Calculations on the Ba_Sr defect in cubic STO with r2SCAN yield a Bader charge of the Ba atom in charge state 0 of 1.55 e.